First-principles data

1. N-vacancy defect near the interface between Al2O3 and GaN(0001), 6.1 Å into the GaN from interface 2, the N face, (000-1), of GaN against Al2O3, at a site bonded to 4 Ga: HSE06 (remark: one site in one model; this method missed its lab check) transition level above valence band of amorphous Al2O3 (0/-1) 4.62 eV, transition level below conduction band of amorphous Al2O3 (0/-1) 0.82 eV
2. O-deficient site (V_O) with added H close to the a-Al2O3/a-SiO2 interface, 0.6 Å into the amorphous Al2O3 from interface 1: HISS (remark: one site in one model; the glass itself may hold the carrier; includes a wider rearrangement of the stack; the same calculation in HSE06 missed its lab check) transition level above valence band of amorphous Al2O3 (+1/-1) 5.56 eV
3. oxygen vacancy (V_O) close to the interface between amorphous Al2O3 and amorphous InGaZnO4, 5.1 Å into the amorphous Al2O3 from interface 1, at a site bonded to 4 Al: HSE06 (remark: one site in one model; one charge is only metastable; a nearby site is lower; a lower state of another sort isn't counted; a lower structure may be missing; this method missed its lab check) transition level above valence band of amorphous Al2O3 (+2/0) 3.25 eV, transition level below conduction band of amorphous Al2O3 (+2/0) 2.19 eV
4. oxygen vacancy (V_O) close to the interface between amorphous HfO2 and amorphous Al2O3, 0.5 Å into the amorphous Al2O3 from interface 2, at a site bonded to 2 Al + 1 Hf: HSE06 (remark: one site in one model; a metastable level; the glass itself may hold the carrier; this method missed its lab check) transition level above valence band of amorphous Al2O3 (-1/-2) 4.66 eV, transition level below conduction band of amorphous Al2O3 (-1/-2) 0.78 eV
5. interstitial hydrogen near the interface between amorphous Al2O3 and the underlying amorphous InGa3Zn2O8, 0.6 Å into the amorphous Al2O3 from interface 1, bonded to 1 O at charge +1, bonded to 2 O at charge -1: HSE06 (remark: one site in one model; one charge is only metastable; the H stays a proton, with its electrons on the stack's own atoms; this method missed its lab check) transition level above valence band of amorphous Al2O3 (+1/-1) 3.33 eV, transition level below conduction band of amorphous Al2O3 (+1/-1) 2.10 eV